crystal, case, theory, remark, electrons lost by Au according to Bader charge analysis [e], Bader region volume of the Au atom [Å^3], atomic magnetic moment of Au [μB], d_NN of Au [Å]
Au on Ir's site in amorphous Ir45Ta55, mean over sites, r2SCAN, a learned potential made the glass, -0.97, 18.9, 0, 2.67